Computed values

[HSE06] rhombohedral Rb3LaCl6 in R-3, neutral La_Rb (site 2 of 2), relative to the pure elements, supercell of 30 atoms (remark: doubtful: it includes the strain energy of another functional's geometry): formation energy = 1.6 eV
[PBEsol] monoclinic ScIn3S6 in P2_1/m, neutral v_In (site 2 of 3), relative to the pure elements, supercell of 40 atoms: formation energy = 2.9 eV
[HSE06] cubic CaLaPdCu in F-43m, neutral v_Ca, relative to the pure elements, supercell of 32 atoms (remark: doubtful: it includes the strain energy of another functional's geometry): formation energy = 1.8 eV
[PBEsol] V7Rh in Im-3m, neutral V vacancy (next to 2 Rh and 6 V), 32-atom cell, Rh-rich: formation energy = 2.8 eV
[HSE06] monoclinic K2SnHfSe4 in P2/m, neutral v_Sn, relative to the pure elements, supercell of 32 atoms (remark: doubtful: it includes the strain energy of another functional's geometry): formation energy = 1.3 eV
[HSE06] orthorhombic GaTaO4 in Pnc2, neutral Ga_Ta, relative to the pure elements, supercell of 24 atoms: formation energy = 8.2 eV
[HSE06] tetragonal ordered Sc0.5In0.25Al0.25N in P4/mmm, neutral v_In, relative to the pure elements, supercell of 32 atoms (remark: doubtful: it includes the strain energy of another functional's geometry): formation energy = 5.4 eV
[HSE06] CrAg7 in Fm-3m, neutral Ag vacancy (next to 10 Ag and 2 Cr), 32-atom cell, Cr-rich (remark: doubtful: it includes the strain energy of another functional's geometry): formation energy = 0.9 eV
[r²SCAN-L] ZrIrIn5 in P4/mmm, neutral Ir vacancy, 28-atom cell, from the pure elements (remark: doubtful: it includes the strain energy of another functional's geometry): formation energy = 1.0 eV
[PBEsol] Cu4Al3 in R-3, neutral Al-on-Cu antisite (next to 6 Al and 8 Cu), 28-atom cell, Cu-rich: formation energy = 1.1 eV
[LDA] tetragonal YScSe2 in P4/mmm, neutral Se_Sc, relative to the pure elements, supercell of 32 atoms (remark: doubtful: it includes the strain energy of another functional's geometry): formation energy = 0.7 eV
[PBEsol] cubic Ba2CoReO6 in Fm-3m, neutral v_O, relative to the pure elements, supercell of 40 atoms (remark: not the ground state; doubtful): formation energy = 4.6 eV
[LDA] BaY2O4 in Cmcm, neutral H interstitial, 28-atom cell, from the pure elements (remark: doubtful: it includes the strain energy of another functional's geometry): formation energy = 1.8 eV
[PBEsol] Hf3Zr3CN3 in Cm, neutral Zr-on-Hf antisite (next to 3 C and 3 N), 30-atom cell, from the pure elements: formation energy = 0.0 eV
[HSE06] monoclinic Hf6CuZn5 in C2/m, neutral v_Hf (next to 1 Cu and 7 Zn), relative to the pure elements, supercell of 24 atoms (remark: doubtful: it includes the strain energy of another functional's geometry): formation energy = 1.7 eV
[r²SCAN+D3(BJ)] Hf3S4Se2 in P31m, neutral S-on-Se antisite, 27-atom cell, from the pure elements: formation energy = -0.5 eV
[MACE-MPA-0 (machine-learned potential)] Pt2Cu3 in C2/m, neutral B interstitial, 30-atom cell, Pt-rich: formation energy = 0.6 eV
[HSE06] TiS3, neutral Ti_S (4-fold site) in a sheet, in the titanium-rich limit, using a cell of 32 atoms: formation energy = 0.8 eV
[PET-MAD-S 1.6+D3(BJ) (machine-learned potential)] orthorhombic NbW2ReSe8 in Imm2, neutral F_i, relative to the pure elements, supercell of 24 atoms: formation energy = -0.7 eV
[PBEsol] tetragonal Sc4RuAg in P4/mmm, neutral v_Ag, relative to the pure elements, supercell of 24 atoms: formation energy = 1.5 eV
[PBEsol] orthorhombic CaMg2Rh in Cmcm, neutral v_Ca, relative to the pure elements, supercell of 32 atoms (remark: doubtful): formation energy = 2.6 eV
[PBEsol] La9In3O2 in P-3m1, neutral O vacancy, 28-atom cell, from the pure elements: formation energy = 6.1 eV
[PET-OMAD-S (machine-learned potential)] tetragonal In3SbSe2 in I4/mmm, neutral In_Sb, relative to the pure elements, supercell of 30 atoms: formation energy = 0.4 eV
[PBEsol] monoclinic Ca4IrCu in C2/c, neutral Ca_Cu, relative to the pure elements, supercell of 24 atoms: formation energy = 1.6 eV
[PET-OMat-S (machine-learned potential)] trigonal TaWMo2C4 in P3m1, neutral v_C (next to 6 Mo), relative to the pure elements, supercell of 32 atoms: formation energy = 2.3 eV
[PBEsol] tetragonal TiNb3C2N2 in I4/mmm, neutral N_i, relative to the pure elements, supercell of 32 atoms: formation energy = 3.3 eV
[PBEsol] rhombohedral Pb2AlTaO6 in R-3, neutral Ta_Pb, relative to the pure elements, supercell of 40 atoms: formation energy = 2.9 eV
[N12] CaCuO2 in Cmcm, neutral Ca vacancy, 32-atom cell, from the pure elements (remark: doubtful: it includes the strain energy of another functional's geometry): formation energy = 5.9 eV
[MACE-MPA-0 (machine-learned potential)] tetragonal NbCo9Al2 in P4/mmm, neutral N_i, relative to the pure elements, supercell of 48 atoms: formation energy = -0.3 eV
[r²SCAN+SOC] tetragonal ordered HfPdCuIn0.5Ga0.5 in P-4m2, neutral In_Ga, relative to the pure elements, supercell of 32 atoms (remark: doubtful: it includes the strain energy of another functional's geometry): formation energy = 0.1 eV
[PBEsol] tetragonal Sc2Ir5P2 in P4/mmm, neutral v_Ir (12-fold site), relative to the pure elements, supercell of 36 atoms: formation energy = 2.1 eV
[MACE-MPA-0 (machine-learned potential)] tetragonal LaMn12 in I4/mmm, neutral v_Mn (10-fold site), in the manganese-rich limit, using a cell of 26 atoms: formation energy = 1.8 eV